DFT results

Task: estimate the HSE06 result for monoclinic KLuZrSe4 (P2/m).
Answer: calculated electronic band gap 1.7 eV

Task: estimate the r²SCAN+rVV10 result for monoclinic Zn2P2S6 (zinc phosphorus trisulfide) (C2/m).
Answer: mean in-plane effective mass of electrons m_e* 0.27 m0

Task: estimate the r2SCAN result for hexagonal Tl3NbO4 (P6_3).
Answer: volume per atom 25 Å^3/atom

Task: estimate the r²SCAN+rVV10 with independent particles and HSE06's gap, at 589 nm result for cubic Ba2IrNbO6 (Fm-3m) (gap: HSE06, wavelength: 589, thickness: 500).
Answer: n at 589 nm (for ħω < direct E_g) 2.56 and Δn at 589 nm (for hν < direct E_g) 0.000